{"formula": "WNbAl10", "sg": "P312", "xc": "PBEsol", "density [g/cm³]": 4.868, "mean distance to the nearest neighbour [Å]": 2.754, "lattice constant a [Å]": 4.913, "lattice constant c [Å]": 8.920, "mean distance from the Nb site to its 12 nearest neighbours [Å]": 2.811}
{"formula": "W4S3Se5", "sg": "P3m1", "xc": "PBE+D3(BJ)", "density [g/cm³]": 8.988, "mean distance to the nearest neighbour [Å]": 2.482, "lattice constant a [Å]": 3.229, "lattice constant c [Å]": 25.09, "mean distance from the W site to its 6 nearest neighbours [Å]": 2.487}